Computed values

With DFT-r2SCAN, we obtain for NaLa5S8 in I-4 a ΔE_f of -2.41 eV/atom.
Calculations on La2CuZnSi2 in P-6m2 with DFT-r2SCAN yield a ΔE_f of -0.69 eV/atom.